First-principles data

## intermetallic MgPd<sub>5</sub>Cu<sub>2</sub> in I4/mmm
r2SCAN results
electronic density of states at the Fermi level N(E<sub>F</sub>): 0.63 per eV per atom